* clean AlN(10$\bar{1}$0) slab, C atom (bonded to 3 H and C; one of 4 alike) of intact adsorbed Hf(NEtMe)4, coverage 0.59 per nm²: r2SCAN on r2SCAN+rVV10 geometries (remark: partly dissociated, with a bond stretched by over 18%; at best metastable, as a reacted form is lower) Bader charge on C in the ground state 0.01 e, Bader charge on core-ionised C, counting the hole's positive charge -1.12 e, increase in the adsorbate's Bader electron population with the core hole (an overestimate of the charge transfer) 0.13, spread of the C 1s initial-state shifts across like atoms (highest minus lowest) 0.37 eV
* β-Si$_{3}$N$_{4}$(0001) (6.0 NH$_{2}$/nm², 6.0 NH/nm²), C atom (in a molecule with no bond to the surface; bonded to 3 H and C; one of 4 alike) of intact adsorbed Si(OEt)4, coverage 0.67 per nm²: r2SCAN on r2SCAN+rVV10 geometries Bader charge on C in the ground state 0.02 e, Bader charge on core-ionised C, counting the hole's positive charge -1.12 e, increase in the adsorbate's Bader electron population with the core hole (an overestimate of the charge transfer) 0.04, spread of the C 1s initial-state shifts across like atoms (highest minus lowest) 0.39 eV